When Hg₆SSe₅ (space group C2, #5) is calculated with DD-RSH-CAM, the calculated widest band gap in the vicinity of the Fermi level is 1.653 eV and the calculated energy gap between occupied and unoccupied states is 1.653 eV.
When the (100) surface of Zr3SnN (space group Cmcm) (6.9 Å film) is calculated with r2SCAN+rVV10, the vacuum work function is 3.37 eV.
When Be₂Ag₄SiGeTe₈ (space group Amm2, #38) is calculated with PBEsol, the mass density is 5.882 g/cm^3, the average nearest-neighbor distance is 2.547 Å, the cell parameter a is 8.320 Å, the unit cell dimension b is 8.324 Å, the length of lattice vector c is 12.81 Å and the mean Si–neighbor distance (4 nearest neighbors) is 2.571 Å.
We ran HSE06 on substitutional gallium on the mercury site in Li₂HgBr₄ (space group P4̄2m, #111) (on 1 of 4 sublattice sites) (remark: doubtful: it includes the strain energy of another functional's geometry) and found that its substitution energy is 0.33 eV.
When the (100) Fe₂PdNi surface (space group I4/mmm, #139) (thickness t = 7.2 Å) is calculated with r²SCAN, the surface energy is 2.21 J m-2.
When a neutral Hg vacancy (site 1 of 2) in CdHg3Te4 (space group I-42m) (32-atom cell, from the pure elements) is calculated with SCAN (remark: doubtful: it includes the strain energy of another functional's geometry), the E_form is 1.61 eV.
When substitutional phosphorus on the molybdenum site (4-fold site) in beta′-MoO₃ (space group P2₁/c, #14) (on 1 of 8 sublattice sites) is calculated with MVS, the calculated widest band gap in the vicinity of the Fermi level is 1.409 eV and the calculated energy gap between occupied and unoccupied states is 0.546 eV. In experiments on undoped MoO3 (Pnma), the optical gap is 3.05 eV.
When Y₆AsBi₅ (space group C2/m, #12) is calculated with r²SCAN, the mean Bi–neighbor distance (6 nearest neighbors) is 3.147 Å.
When substitutional chlorine on the sulfur site (next to 3 Ta) in TaSn₂S₂Se₄ (space group P3m1, #156) (on 1 of 8 sublattice sites) is calculated with HSEsol (remark: doubtful: the average over energy may be far from the value at the Fermi level itself, and can even change the other way), the D(E) averaged from about 0.4 eV below to about 0.4 eV above EF is 0.166 states/eV per atom.
We ran PBEsol on the (010) surface of Pb4SSe3 (space group C2/m) (4.3 Å film) and found that its surface energy is 0.27 J m-2.
We ran r²SCAN on a neutral palladium-on-platinum antisite defect (site 4 of 4) in Pt₉Pd₂Sb (space group P4/mmm, #123) (24-atom supercell, elemental reference states) and found that its E_form is -0.24 eV.
We ran PBEsol on SrRuFeGe2 (space group I-4m2) and found that its net spin moment is 0.32 μB per atom.
When the (112̄0) MgZnGa surface (space group P6̄m2, #187) (thickness t = 10.8 Å) is calculated with r²SCAN, the surface energy is 0.92 J m-2.
We ran EAM (force field) on the (100) AuAg₂ surface (space group Immm, #71) (thickness t = 10.0 Å) and found that its surface energy is 1.14 J m-2.
When substitutional scandium on the barium site in trigonal BaSi₂ (11.1% Sc doping) is calculated with HSE06, the D(E) averaged from about 0.4 eV below to about 0.4 eV above EF is 0.208 states/eV per atom.
We ran HSEsol on Y₃ScAg₂ (space group P4/mmm, #123) and found that its D(E) averaged from about 0.2 eV below to about 0.2 eV above EF is 0.800 states/eV per atom.
We ran HSE06 on a neutral In vacancy in Ba2LuInSe5 (space group P21) (36-atom cell, from the pure elements) and found that its E_form is 3.60 eV.
When a neutral aluminum self-interstitial in MnAl₅ (space group P2₁/m, #11) (Al-rich environment, 36 atoms per supercell) is calculated with r2SCAN+rVV10 (remark: doubtful: the cells may be in different spin or electronic states, so their differences needn't come from the stated change), the E_form is 1.36 eV.
We ran PBEsol on a neutral copper-on-sulfur antisite defect in Cs₂Cu₂SSe (space group Amm2, #38) (simulation box of 36 atoms) and found that its net spin magnetisation per cell is 1 Bohr magnetons and its largest local magnetic moment (spin contribution) is 0.105 Bohr magnetons.
When AgCu5P (space group P4/mmm) is calculated with r2SCAN+D3(BJ)-ATM, the D(E) averaged from about 0.4 eV below to about 0.4 eV above EF is 0.321 states/eV per atom.
When Fe₄Rh₅Zn (space group P4/mmm, #123) is calculated with PBEsol, the atomic volume is 13.1 Å³ per atom.
We ran r²SCAN on substitutional sulfur on the selenium site in Y₂Ga₂Se (space group R3̄m, #166) (on 1 of 7 sublattice sites) and found that its substitution energy is -0.29 eV.
We ran LDA on Fr₂AsOF₅ (space group I4mm, #107) and found that its ε∞ (isotropic average) is 2.207, its direction-averaged n(0) is 1.486 and its refractive index difference ne − no is 0.001.
We ran r2SCAN+SOC on W₃GaAl₃Ge₂ (space group C2, #5) and found that its D(E) averaged from about 0.4 eV below to about 0.4 eV above EF is 0.327 states/eV per atom.